First-principles data

SiH2(NEt2)2 adsorbed on bare TiN(111), ending in Ti, coverage 0.68 per nm², intact; r2SCAN+rVV10 (remark: the slab's magnetism is unchecked; the slab's magnetism is probably much exaggerated; at best metastable, as a reacted form is lower in r2SCAN+rVV10); shortest bond length between an C atom of the adsorbate and an Ti atom of the surface 2.73 Å; shortest bond length between an Si atom of the adsorbate and an Ti atom of the surface 2.53 Å; shortest bond length between an N atom of the adsorbate and an Ti atom of the surface 2.28 Å; shortest bond length between an H atom of the adsorbate and an Ti atom of the surface 1.83 Å; largest change in d(Si–H) from the free to the adsorbed molecule 0.186 Å; largest change in d(Si–N) from the free to the adsorbed molecule 0.154 Å